Cd2Al2Se3Te2 (space group No. 164), in the Mg2Al2Se3Te2 lattice
functional: DD-r²SCANH
computed smallest direct gap: 2.130 eV

Al5As2Sb3 (space group R3m)
functional: evGW@r²SCAN
computed smallest direct gap: 1.442 eV

stannite-type CuMn2InSe4 (space group I-42m)
functional: r²SCAN
computed smallest direct gap: 1.191 eV

Li2ZrF6 (space group P-31m)
functional: HSE06
computed smallest direct gap: 9.138 eV